Simulation summary

Formula; Case; Theory; Remark; Result
hydroxylated α-cristobalite SiO2(101) (single silanols, 4.9 OH/nm²); "reaction O-GaMe2* + glycol → O-GaMe(OCH2CH2OH)* + CH4 (co-reactant's ligand exchange; following O-H* + GaMe3 → O-GaMe2* + CH4; the grafted Ga is bonded to one O and one OH of the surface), periodic cell with a 1.63 nm² cross section"; r2SCAN+rVV10; -; "post-reaction HOMO level of the slab relative to E_vac (any gaseous by-product removed) -6.62 eV; post-reaction slab LUMO (vs. vacuum, any volatile product removed) -1.43 eV; net change over the step in the simulation cell's out-of-plane dipole (positive outwards, initial surface to final surface, any gas-phase product removed) 0.66 e Å"
F-Si(100) surface (2×1, 1 F on each dimer atom); "etch step (*Ge)(*Si)(*SiF)SiF + F(g) → (*Ge)(*SiF)SiF2 + *Si• (F• breaking the Si-Si back bond; Ge in place of one of the site's Si neighbours), periodic slab with a lateral area of 1.18 nm²"; r2SCAN+rVV10; its k-points omit Γ, so the gap may be too wide; "E_HOMO − E_vac of the slab before reaction -6.74 eV; E_LUMO (slab, before reaction, vs. vacuum) -5.31 eV; E_HOMO of the reacted slab (E_vac = 0, any gas product removed) -6.41 eV; E_LUMO of the reacted slab (E_vac = 0, any gas product removed) -5.72 eV"